Computed values

Task: estimate the MACE-MPA-0 (machine-learned potential) result for YTi2Co3 (space group P4/mmm).
Answer: volume 15.0 Å³ per atom

Q: What does r2SCAN+SOC give for TaRu2RhAl2 (space group P4mm)?
A: The density of states within about 0.4 eV of the Fermi level is 0.537 states/eV per atom.

Task: estimate the DFT (r2SCAN) result for a Pt2CuIn4(11-20) slab (space group R-3m) (6.4 Å thick film).
Answer: density of states within about 0.2 eV of the Fermi level 0.492 states/eV per atom

Q: What does r2SCAN-L give for NbPt2 (space group Fmmm)?
A: The density of states within about 0.4 eV of the Fermi level is 0.466 states/eV per atom.

Q: What does TPSSh give for Ag3VSe4 (space group P-43m)?
A: The computed band gap is 1.32 eV.

Task: estimate the TASK result for the Pb_Ir defect in Ti3IrO (space group Cmcm) (1 in every 6 substituted).
Answer: density of states within about 0.4 eV of the Fermi level 0.629 states/eV per atom

Task: estimate the DFT (PBEsol) result for BaLa2SnO6 (space group P2_1/c).
Answer: computed smallest direct gap 3.773 eV

Task: estimate the DFT (PBEsol) result for a film with its surfaces parallel to the (001) planes of NiCu3 (film thickness ca. 13 Å, Miller–Bravais indices {10-10} in the hexagonal parent, Fe substitution at the outermost Cu positions).
Answer: net magnetic moment 0.57 μB per atom